Computed values

Q: What does r2SCANh give for Ag4 Bi2 O5 in Pnna, orthorhombic?
A: The static permittivity is 14.6.

Q: What does a model fitted to full electron-phonon transport (PBEsol, on bands fitted to HSE06's) give for Cd2SnO4 in Pbam (carriers: electrons)?
A: The best power factor with electrons, as a mean over directions, by a model fitted to full matrix elements is 3.6 μW/(cm K²).

Task: estimate the anisotropic Eliashberg theory in r2SCAN result for Nb2 Ni1 Si2 in C2/m, monoclinic (spin-orbit: if heavy).
Answer: superconducting temperature by anisotropic Eliashberg theory in r2SCAN, with any correction for spin-orbit coupling 0.0 K

Q: What does r2SCAN+U give for Fe2 Hg1 O4 in Fd-3m, cubic?
A: The bulk modulus is 165 GPa.

Q: What does r2SCAN+rVV10 give for BeSiSb2 in I-42d?
A: The volume is 24.3 Å³ per atom.

Q: What does perturbation theory (r2SCAN) give for GaAlSb2 in I-42d?
A: The electronic permittivity, as AMSET was given it is 12.2.

Q: What does linear response in r2SCAN give for B4 Tc1 V3 in Pmm2, orthorhombic?
A: The electron-phonon coupling λ is 0.39.

Q: What does Boltzmann equation in r2SCAN+rVV10 give for Sn2O3 in R-3?
A: The share of the lattice thermal conductivity that is tunnelling between modes at 300 K by the Boltzmann equation in r2SCAN is 1.02 %, the mean width of the phonons, as a share of their frequency, at 300 K by the Boltzmann equation in r2SCAN is 1.07 % and the mean lattice thermal conductivity in r2SCAN (with dispersion forces for layers and chains) at 300 K is 19.6 W/(m K).

Q: What does r2SCAN+rVV10 give for Bi4InSe7 in P-3m1?
A: The density is 7.34 g/cm³, the energy above competing phases is 39 meV/atom, the cohesive energy is 3.08 eV/atom and the states at Fermi level is 0.63 per eV per atom.

Q: What does r2SCAN+rVV10 give for Sb1 Se1 Si1 in P-1, triclinic?
A: The energy of formation is -0.14 eV per atom.

Task: estimate the r²SCAN result for O4 Pd1 Tb2 in Cmce, orthorhombic.
Answer: energy of formation -2.94 eV per atom

Task: estimate the r²SCAN result for Ag2 Ge1 O3 in P212121, orthorhombic.
Answer: density 6.50 g/cm³, energy above competing phases 15 meV/atom and cohesive energy 4.00 eV/atom

Task: estimate the r2SCAN+rVV10 result for Ca2 Se3 Zn1 in Cc, monoclinic.
Answer: energy of formation -1.70 eV per atom

Q: What does r²SCAN give for the (210) surface of Pb3O4 in Pbam?
A: The surface energy is 0.29 J/m².

Task: estimate the r²SCAN result for Ga1 S2 Sc4 in Cmcm, orthorhombic.
Answer: density 3.80 g/cm³, energy above competing phases 3 meV/atom, cohesive energy 5.00 eV/atom and states at Fermi level 0.63 per eV per atom

Q: What does r2SCAN+rVV10 give for β-HfMo2O8 in C2/c, monoclinic?
A: The lattice thermal conductivity in its best direction at 300 K by the Boltzmann equation in r2SCAN is 3.14 W/(m K).

Q: What does r²SCAN give for the (131) facet of Mn1 Pd4 in Cmmm, orthorhombic?
A: The surface energy is 1.68 J/m².

Q: What does HSE give for Cl8 In2 Mn3 in C2/m, monoclinic?
A: The computed least direct gap is 4.29 eV.

Task: estimate the r²SCAN result for the (2-1-16) facet of Rh1 S6 Ti3 in R-3, rhombohedral.
Answer: surface energy 0.64 J/m²

Q: What does r²SCAN give for C1 Hf3 In1 in Pm-3m, cubic?
A: The bulk modulus is 152 GPa.

Task: estimate the r2SCANh result for chalcopyrite ZnGeP2.
Answer: computed least direct gap 2.08 eV, computed band gap with spin-orbit coupling 1.91 eV, density 4.18 g/cm³ and energy above competing phases -43 meV/atom
Experiment gives it a smallest direct gap of 2.37 eV (chalcopyrite, 300 K, A transition, pseudodirect material), a band gap of 2.2 eV and a density of 4.17 g/cm³ (chalcopyrite).

Task: estimate the r²SCAN result for Na2 O4 Pt1 Zn1 in P2/c, monoclinic (temperature: 300).
Answer: lattice thermal conductivity in its best direction at 300 K by the Boltzmann equation in r2SCAN 9.56 W/(m K), mean lattice thermal conductivity with one isotope of each element at 300 K by the Boltzmann equation in r2SCAN 6.52 W/(m K), share of the heat-carrying phonons' scattering that is by four-phonon collisions at 300 K by the Boltzmann equation in r2SCAN 7.1 %, free path beyond which half of the heat is carried at 300 K by the Boltzmann equation in r2SCAN 28.9 nm, lattice thermal conductivity along a at 300 K by the Boltzmann equation in r2SCAN 5.01 W/(m K) and lattice thermal conductivity along b at 300 K by the Boltzmann equation in r2SCAN 5.49 W/(m K)

Task: estimate the r²SCAN result for irarsite (IrAsS) in P213.
Answer: density 10.13 g/cm³, energy above competing phases 6 meV/atom and cohesive energy 5.00 eV/atom
Experiment gives IrAsS (pyrite type, Pa-3) a density of 10.23 g/cm³ (298 K, X-ray density).

Q: What does r2SCAN+rVV10 give for Sc2BiTe in R-3m?
A: The bulk modulus is 67 GPa.